Computed values

When Sn2CGe (Pm, #6) (at 12 GPa) is calculated with PW91, the density of states within about 0.2 eV of the Fermi level is 0.378 states/eV per atom.
We ran DFT-PBE on ZrTi2N3 (Immm, #71) and found that its density of states within about 0.2 eV of the Fermi level is 0.430 states/eV per atom.
We ran DFT-PBEsol on Sr2HfMnO6 (P4/mmm, #123) (remark: not the ground state; doubtful) and found that its density of states within about 0.2 eV of the Fermi level is 0.148 states/eV per atom and its spin polarisation near the Fermi level is 88.90 %.
When Cu2MnSn (Cmcm, #63) (-2.25% biaxial strain in the (100) plane, other dimensions held) is calculated with WC, the density of states within about 0.2 eV of the Fermi level is 0.505 states/eV per atom, the spin polarisation near the Fermi level is -24.92 % and the largest spin moment on one atom is 3.328 μB. Measurements on unstrained Cu2MnSn (Heusler, Fm-3m) find an ordered moment of 4.1 μB (for Mn).
When CuAlCr2Se6 (R3, #146) is calculated with DFT-PBEsol, the density of states within about 0.2 eV of the Fermi level is 0.555 states/eV per atom, the spin polarisation near the Fermi level is 51.94 % and the largest spin moment on one atom is 2.515 μB.
When VCuBr2F (P2/m, #10) is calculated with DFT (LDA), the density of states within about 0.2 eV of the Fermi level is 0.617 states/eV per atom, the spin polarisation near the Fermi level is 99.57 % and the largest spin moment on one atom is 2.542 μB.
We ran WC on alpha-NiS (P63/mmc) and found that its density of states within about 0.2 eV of the Fermi level is 0.661 states/eV per atom and its mean Fermi velocity is 3.341 10⁵ m/s.
When Ni2GeSi (Pmm2, #25) is calculated with DFT-PBE, the density of states within about 0.2 eV of the Fermi level is 0.323 states/eV per atom and the mean Fermi velocity is 5.716 10⁵ m/s.
We ran DFT-PBEsol on Ba2AuSbS4 (Pmmm) (at 0.5 GPa) (remark: doubtful) and found that its density of states within about 0.2 eV of the Fermi level is 0.296 states/eV per atom.
When TiTa (Cmmm, #65) (-1.2% uniaxial strain along [100]) is calculated with rSCAN, the density of states within about 0.2 eV of the Fermi level is 1.661 states/eV per atom and the mean Fermi velocity is 3.616 10⁵ m/s.
When Ti2S2Te (I41md, #109) is calculated with WC, the density of states within about 0.2 eV of the Fermi level is 0.818 states/eV per atom.
When Ba2BiNbO6 (P4/mmm, #123) is calculated with DFT-PBEsol, the density of states within about 0.2 eV of the Fermi level is 0.127 states/eV per atom.
When TaNbP2 (R-3m, #166) is calculated with DFT (LDA), the density of states within about 0.2 eV of the Fermi level is 0.747 states/eV per atom.
We ran optB88-vdW on Pt6TiSi2 (P-62m) and found that its density of states within about 0.2 eV of the Fermi level is 0.259 states/eV per atom.
We ran PBEsol+D3 on AuBiPI (R3m, #160) and found that its density of states within about 0.2 eV of the Fermi level is 0.138 states/eV per atom.
We ran DFT (LDA) on FePd (iron palladium) (Pm-3m, #221) (remark: not the ground state) and found that its density of states within about 0.2 eV of the Fermi level is 1.492 states/eV per atom, its mean Fermi velocity is 2.686 10⁵ m/s, its spin polarisation near the Fermi level is -87.22 % and its largest spin moment on one atom is 2.935 μB. When FePd (CuAuI type, P4/mmm) is measured, the ordered moment is 2.85 μB (for Fe).
We ran DFT-PBEsol on Pt4GeSi3 (Pm) (+0.8% uniaxial strain along [010]) and found that its density of states within about 0.2 eV of the Fermi level is 0.244 states/eV per atom.
We ran optB86b-vdW on beta-TaRu and found that its density of states within about 0.2 eV of the Fermi level is 1.528 states/eV per atom and its mean Fermi velocity is 3.408 10⁵ m/s.
When ScHfCu2 (P4/mmm, #123) (-0.5% uniaxial strain along [100]) is calculated with AM05, the density of states within about 0.2 eV of the Fermi level is 1.119 states/eV per atom.
We ran DFT-PBE on Ti3NbN4 (I4/mmm, #139) (-0.5% biaxial strain in the (110) plane) and found that its density of states within about 0.2 eV of the Fermi level is 0.442 states/eV per atom, its energy relative to the unstrained cell is 1.101 meV/atom and its mean in-plane stress, positive in tension is -2.889 GPa.
When MoTiS4 (Cmmm, #65) is calculated with DFT-PBE, the density of states within about 0.2 eV of the Fermi level is 0.733 states/eV per atom.
When TaMoS2Te2 (P3m1, #156) is calculated with optB86b-vdW, the density of states within about 0.2 eV of the Fermi level is 0.623 states/eV per atom.
We ran DFT-PBE on TiAs (titanium arsenide) (Fm-3m, #225) and found that its density of states within about 0.2 eV of the Fermi level is 0.801 states/eV per atom and its mean Fermi velocity is 4.265 10⁵ m/s.
When HfTiNbN3 (P3m1, #156) is calculated with DFT-PBE, the density of states within about 0.2 eV of the Fermi level is 0.391 states/eV per atom.
We ran DFT-PBEsol on CoPd (P-6m2, #187) and found that its density of states within about 0.2 eV of the Fermi level is 0.992 states/eV per atom, its mean Fermi velocity is 3.470 10⁵ m/s, its spin polarisation near the Fermi level is -73.17 % and its largest spin moment on one atom is 2.008 μB. In the lab, CoPd (phase not stated) shows an ordered moment of 1.97 μB (for Co, neutron diffraction).
When CsInMoS4 (F-43m, #216) (on the lattice of CsLiMoS4) is calculated with DFT-PBE, the density of states within about 0.2 eV of the Fermi level is 0.760 states/eV per atom.
We ran DFT-r2SCAN on Ni2AlAs (Pmn21) (+1.6% biaxial strain in the (001) plane, other dimensions held) and found that its density of states within about 0.2 eV of the Fermi level is 0.305 states/eV per atom.
When Cd2SeTe (P4/mmm, #123) (at 1.5 GPa) is calculated with DFT-r2SCAN, the density of states within about 0.2 eV of the Fermi level is 0.269 states/eV per atom and the mean Fermi velocity is 4.244 10⁵ m/s.
We ran DFT-PBEsol on Ba2FeNbO6 (P4/mmm) (-1% biaxial strain in the (110) plane) (remark: not the ground state) and found that its density of states within about 0.2 eV of the Fermi level is 0.264 states/eV per atom, its spin polarisation near the Fermi level is -40.10 %, its largest spin moment on one atom is 3.247 μB, its energy relative to the unstrained cell is 2.367 meV/atom and its mean in-plane stress, positive in tension is -2.706 GPa.
When NiAgPt2 (R-3m, #166) is calculated with DFT-PBEsol (remark: doubtful), the density of states within about 0.2 eV of the Fermi level is 1.152 states/eV per atom.
When an atomically thin sheet of WTaSTe3 is calculated with DFT-PBEsol, the density of states within about 0.2 eV of the Fermi level is 0.441 states/eV per atom and the mean in-plane Young's modulus of the sheet is 87.27 N/m.
We ran DFT-PBEsol on SnSiSe4 (Cmmm, #65) (on the lattice of SnGeSe4) and found that its density of states within about 0.2 eV of the Fermi level is 0.389 states/eV per atom.